Simulation summary

SOGGA11 gives Ir2ZrSiGe (I4mm) a calculated band gap of 0.0 eV.

HSE06 predicts that Al3Cu2Pt (P-3m1) has a calculated band gap of 0.0 eV.

HSE06 gives BiRuTi6 (Pm-3) (external pressure of 6 GPa) a calculated band gap of 0.0 eV.

r2SCAN predicts that AlGa3Pt4Sr2 (P-4m2) (under uniaxial strain of -1% in the [001] direction) has a calculated band gap of 0.0 eV.

r2SCAN gives Cu3MnSe2S2 (Cmm2) a calculated band gap of 0.0 eV.

HSE06 gives stannite HgCu2SiTe4 (I-42m) (external pressure of 4 GPa) a calculated band gap of 1.0 eV.

PBEsol predicts that W2MoSiC4 (P3m1) (P3m1 order with 30% unlike pairs) has a calculated band gap of 0.0 eV.

HSE06 gives SnTiZrHfS8 (P2/m) a calculated band gap of 0.8 eV.

r2SCAN predicts that SnAg2BeTe4 (Ama2) (remark: doubtful: the gap is so narrow that the bands may be crossed or inverted) has a calculated band gap of 0.1 eV.

HSE06 predicts that zinc-blende indium mononitride has a calculated band gap of 0.5 eV. In the lab, it shows a band gap of 0.61 eV (zincblende, direct).

HSE06 predicts that Ti5Ta (P-62m) (+2.4% uniaxial strain along [0001]) has a calculated band gap of 0.0 eV.

HSE06 predicts that RuAgCu2 (P2/m) (+3.6% biaxial strain in the (001) plane) has a calculated band gap of 0.0 eV.

GW (G0W0@PBEsol) gives BaAl2Hf2O8 (P-3) a calculated band gap of 6.1 eV.

PBEsol gives an isolated sheet of bismuthyl bromide a calculated band gap of 2.3 eV.

HISS gives Nb7Ta (Immm) (in the TaMo7 lattice) a calculated band gap of 0.0 eV.

LMBJ predicts that Mg2SrP2 (I4/mmm) (in the BaMg2P2 lattice) has a calculated band gap of 1.4 eV.